Simulation summary

We ran r2SCAN+rVV10 on a (001) slab of MgLi2Cs3PSeS in P4/nmm, No. 129 and found that its CBM depth below vacuum (semi-local functional) is -0.27 eV and its semilocal ionisation potential IP = E_vac − EV is 1.43 eV.